Computed values

| Compound | Space group | Functional | Electron effective mass m* [m_0] |
|---|---|---|---|
| UCeTl2S4 | P2/m, no. 10 | r²SCAN+rVV10 | 3.50 |
| Sn3Rb2Br8 | C2/m, no. 12 | r²SCAN+rVV10 | 0.61 |
| HfTb2Tl2Se6 | C2/m, no. 12 | r²SCAN+rVV10 | 0.73 |
| MoB2O6 | Ibam | r²SCAN | 6.40 |